First-principles data

K4FeP2S8 in P-1
functional: r²SCAN+rVV10
band centre from the valence band top (filled shells, S 3p): -2.96 eV

trigonal MgBi4Te7 in P-3m1, trigonal
functional: r²SCAN+rVV10
band centre from the valence band top (filled shells, Te 5p): -2.33 eV

rhombohedral HfHgRb2I6 in R-3, rhombohedral
functional: r²SCAN+rVV10
band centre from the valence band top (filled shells, I 5p): -2.12 eV

RbSrNpBr6 in P-31c
functional: r²SCAN+U
band centre from the valence band top (filled shells, Br 4p): -2.29 eV

monoclinic MnTlSbSe3 in P21/m, monoclinic
functional: r²SCAN+rVV10
band centre from the valence band top (filled shells, Sb 5s): -8.29 eV
electrons per atom (filled shells, Sb 5p): 2.4
electrons per atom (filled shells, Se 4p): 4.6
band centre from the valence band top (filled shells, Se 4p): -2.62 eV

monoclinic SnPuK2Br8 in P2/m, monoclinic
functional: r²SCAN+U
band centre from the valence band top (filled shells, Sn 5s): -6.13 eV
electrons per atom (filled shells, Sn 5p): 1.6
electrons per atom (filled shells, Br 4p): 5.4
band centre from the valence band top (filled shells, Br 4p): -2.38 eV

monoclinic CsSbCl6 in C2/c, monoclinic
functional: r²SCAN+rVV10
band centre from the valence band top (filled shells, Cl 3p): -1.33 eV

orthorhombic ZnMgLa2Se5 in Cmc21, orthorhombic
functional: DFT-r2SCAN
band centre from the valence band top (filled shells, Se 4p): -2.23 eV

monoclinic InAg3S3 in P21/c, monoclinic
functional: DFT-r2SCAN
band centre from the valence band top (filled shells, S 3p): -2.93 eV

Cs3GaSe3 in C2/m
functional: r²SCAN+rVV10
band centre from the valence band top (filled shells, Se 4p): -0.99 eV

Rb3Ca2US6 in C2/m
functional: r²SCAN+rVV10
band centre from the valence band top (filled shells, S 3p): -1.70 eV

LiMnInI4 in P21/m
functional: r²SCAN+U+rVV10
band centre from the valence band top (filled shells, I 5p): -1.88 eV